At the r2SCAN+rVV10 with PBEsol's Born charges and ε∞ level, perovskite KTaO3 with 1 Nb for Ta in 8 formula units (stress-free, space group R3m, pseudocubic axes a ≤ b ≤ c, single domain at 0 K and fixed strain) (remark: this method missed its lab check; functionals disagree on whether it's polar; the soft mode is very sensitive to the pseudopotentials; the cell is polar, so this may be a frozen ferroelectric's response) shows a lowest principal static dielectric constant of 234, a middle eigenvalue of ε_static of 285 and an ε_static (largest eigenvalue) of 285.
At the DFT-PBEsol level, rock-salt MgO with 2 Ti for Mg and 4 Li for Mg in 16 formula units (lowest arrangement found, stress-free, space group C2/m, pseudocubic axes a ≤ b ≤ c, single domain at 0 K and fixed strain) (remark: the same calculation in r2SCAN+rVV10 missed its lab check; r2SCAN+rVV10 misses the rise in permittivity seen in real (Be,Mg)O films) shows a lowest principal static dielectric constant of 14.7, a middle eigenvalue of ε_static of 14.8 and an ε_static (largest eigenvalue) of 17.6.
According to DFT-PBEsol, Pb-substituted perovskite BaTiO₃ (1 Pb on Ba sites per 8 formula units) (SG R3m, relaxed to stress = 0, apc ≤ bpc ≤ cpc, 1 domain, 0 K, const. strain) (remark: the same calculation in r2SCAN+rVV10 missed its lab check; the cell is polar, so this may be a frozen ferroelectric's response) has a lowest principal static dielectric constant of 37.4, a middle eigenvalue of ε_static of 90.5 and an ε_static (largest eigenvalue) of 90.5.
According to DFT (LDA), rutile TiO2 with 1 Er for Ti and 1 interstitial H in 16 formula units (lowest arrangement found, stress-free, space group P1, the ideal rutile cell's axes a ≤ b, single domain at 0 K and fixed strain) (remark: the same calculation in r2SCAN+rVV10 missed its lab check; the rutile cell can't hold a distortion that may lower it; the cell is polar, so this may be a frozen ferroelectric's response; undoped rutile TiO2 comes out much too soft) has a lowest principal static dielectric constant of 137, a middle eigenvalue of ε_static of 170 and an ε_static (largest eigenvalue) of 262.